Computed values

| compound | space group | case | functional | result |
|---|---|---|---|---|
| La2AlGa | Amm2 | on the lattice of La2AlSi | r²SCAN | mean nearest-neighbour (NN) spacing 2.896 Å; mean distance between the gallium site and the 2 closest atoms 2.570 Å |
| Ba1 O6 S2 Sr1 | R-3 | same cell size and shape as BaSrSe2O6 | r²SCAN | mean nearest-neighbour (NN) spacing 1.781 Å; mean distance between the sulfur site and the 3 closest atoms 1.539 Å |
| InAl2BAs4 | Amm2 | on the lattice of InAl2BP4 | r²SCAN | mean nearest-neighbour (NN) spacing 2.223 Å; d_avg (As site to first-shell neighbours) 2.297 Å |
| F6 Fe1 Li1 | R-3 | +1.8% shear, axes [0001] and [11-20] | HSE | mean nearest-neighbour (NN) spacing 1.777 Å; shortest F–X distance (X in the first shell) 1.739 Å; longest center-to-vertex distance in the F coordination polyhedron 1.740 Å |
| Al1 Ga1 N3 Y1 | P63mc | same cell size and shape as ScGaAlN3 | r²SCAN | mean nearest-neighbour (NN) spacing 1.910 Å; mean distance between the yttrium site and the 4 closest atoms 2.126 Å |
| gamma-TiCu | P4/nmm | (110) in-plane biaxial strain of +3%, no out-of-plane cell relaxation | r²SCAN | mean nearest-neighbour (NN) spacing 2.601 Å; shortest Cu–X distance (X in the first shell) 2.554 Å; longest center-to-vertex distance in the Cu coordination polyhedron 2.793 Å |
| γ-WO3 | - | +3% uniaxial deformation along [010], cell otherwise fixed | GGA-PBEsol | mean nearest-neighbour (NN) spacing 1.797 Å; shortest W–X distance (X in the first shell) 1.787 Å; longest center-to-vertex distance in the W coordination polyhedron 2.102 Å |
| Br3 F1 H1 Rb5 | Cm | same cell size and shape as Cs5HBr3F | r²SCAN | mean nearest-neighbour (NN) spacing 3.168 Å; d_avg (Rb site to first-shell neighbours) 3.392 Å |
| Cd1 Hg1 Mg2 Se4 | Pm | (100) in-plane biaxial strain of +1.5%, no out-of-plane cell relaxation | r²SCAN | mean nearest-neighbour (NN) spacing 2.614 Å; shortest Hg–X distance (X in the first shell) 2.656 Å; longest center-to-vertex distance in the Hg coordination polyhedron 3.223 Å |
| Ba3 Hf1 O9 Zr2 | P-3m1 | +1.12% shear, axes [0001] and [11-20] | HSE | mean nearest-neighbour (NN) spacing 2.260 Å; shortest O–X distance (X in the first shell) 2.079 Å; longest center-to-vertex distance in the O coordination polyhedron 2.106 Å |
| In1 Ti2 W1 | P4/mmm | +3% uniaxial deformation along [110], cell otherwise fixed | r²SCAN | mean nearest-neighbour (NN) spacing 2.779 Å; shortest In–X distance (X in the first shell) 2.937 Å; longest center-to-vertex distance in the In coordination polyhedron 3.342 Å |
| Ba2CN2O | R-3m | on the lattice of Sr2CN2O | HSE | mean nearest-neighbour (NN) spacing 1.910 Å; mean distance between the barium site and the 6 closest atoms 2.616 Å |
| Ag1 Ba1 Bi1 Sr1 | F-43m | same cell size and shape as SrCaAgBi | r²SCAN | mean nearest-neighbour (NN) spacing 3.397 Å; mean distance between the barium site and the 8 closest atoms 3.397 Å |
| Au1 Ba1 In1 | P-6m2 | same cell size and shape as BaPdIn | r²SCAN | mean nearest-neighbour (NN) spacing 3.015 Å; mean distance between the gold site and the 3 closest atoms 2.717 Å |
| RbKMg2As2 | P4mm | on the lattice of RbKMg2P2 | r²SCAN | mean nearest-neighbour (NN) spacing 2.926 Å; mean distance between the arsenic site and the 4 closest atoms 2.676 Å |
| Al2 As4 In3 N1 | Imm2 | same cell size and shape as In3Al2NP4 | r²SCAN | mean nearest-neighbour (NN) spacing 2.247 Å; mean distance between the arsenic site and the 4 closest atoms 2.492 Å |
| Ga1 Hg2 Na1 Te4 | I-42m | same cell size and shape as AgHg2GaTe4 | r²SCAN | mean nearest-neighbour (NN) spacing 2.692 Å; mean distance between the sodium site and the 4 closest atoms 2.906 Å |
| Au2 P1 Se4 | I-42m | same cell size and shape as Cu2PSe4 | r²SCAN | mean nearest-neighbour (NN) spacing 2.302 Å; mean distance between the gold site and the 4 closest atoms 2.506 Å |
| Ga1 Li2 O4 Sc1 | I-4 | same cell size and shape as Li2GaAlO4 | HSE | mean nearest-neighbour (NN) spacing 1.860 Å; mean distance between the scandium site and the 4 closest atoms 1.946 Å |
| L12 TiIr3 | Pm-3m | +2% biaxial strain in the (001) plane, other dimensions held | r²SCAN | mean nearest-neighbour (NN) spacing 2.750 Å; shortest Ti–X distance (X in the first shell) 2.750 Å; longest center-to-vertex distance in the Ti coordination polyhedron 2.777 Å |
| Ba1 Ca1 O4 Sr2 | Cmmm | (001) in-plane biaxial strain of -2.4%, no out-of-plane cell relaxation | r²SCAN | mean nearest-neighbour (NN) spacing 2.477 Å; shortest Ba–X distance (X in the first shell) 2.637 Å; longest center-to-vertex distance in the Ba coordination polyhedron 2.657 Å |
| K2 O6 Te1 Ti1 | Fm-3m | same cell size and shape as K2HfTeO6 | r²SCAN | mean nearest-neighbour (NN) spacing 2.149 Å; mean distance between the titanium site and the 6 closest atoms 2.034 Å |
| In2GaAsPSb | Cm | +1.12% shear strain between [100] and [010] | r²SCAN | mean nearest-neighbour (NN) spacing 2.506 Å; shortest As–X distance (X in the first shell) 2.517 Å; longest center-to-vertex distance in the As coordination polyhedron 2.651 Å |
| RbAgSc2S4 | P-6m2 | on the lattice of RbKSc2S4 | r²SCAN | mean nearest-neighbour (NN) spacing 2.777 Å; mean distance between the silver site and the 6 closest atoms 2.944 Å |
| Cs1 Fr2 H3 | I4/mmm | same cell size and shape as Fr2RbH3 | r²SCAN | mean nearest-neighbour (NN) spacing 3.147 Å; mean distance between the cesium site and the 6 closest atoms 3.165 Å |
| LaRhTe | F-43m | on the lattice of ScRhTe | r²SCAN | mean nearest-neighbour (NN) spacing 2.718 Å; mean distance between the lanthanum site and the 4 closest atoms 2.718 Å |
| Ag1 La1 O1 S1 | Cmme | same cell size and shape as LaAuOS | HSE | mean nearest-neighbour (NN) spacing 2.387 Å; mean distance between the silver site and the 2 closest atoms 2.394 Å |
| Al5 As6 Ga1 | C222 | same cell size and shape as GaAl5P6 | r²SCAN | mean nearest-neighbour (NN) spacing 2.370 Å; mean distance between the arsenic site and the 4 closest atoms 2.371 Å |
| Al1 Ga1 Se1 Te3 Zn1 | P1 | same cell size and shape as ZnInAlSeTe3 | HSE | mean nearest-neighbour (NN) spacing 2.551 Å; mean distance between the gallium site and the 4 closest atoms 2.615 Å |
| Ba3 C4 La1 | I4/mmm | same cell size and shape as Ba3LaO4 | r²SCAN | mean nearest-neighbour (NN) spacing 2.524 Å; mean distance between the carbon site and the 6 closest atoms 2.733 Å |
| Mg1 S2 Zn1 | P3m1 | +3% uniaxial deformation along [1-100], cell otherwise fixed | r²SCAN | mean nearest-neighbour (NN) spacing 2.383 Å; shortest S–X distance (X in the first shell) 2.351 Å; longest center-to-vertex distance in the S coordination polyhedron 2.481 Å |
| AcCuTeO6 | P312 | +3.6% shear strain between [11-20] and [0001] | HSE | mean nearest-neighbour (NN) spacing 1.985 Å; shortest O–X distance (X in the first shell) 1.915 Å; longest center-to-vertex distance in the O coordination polyhedron 1.989 Å |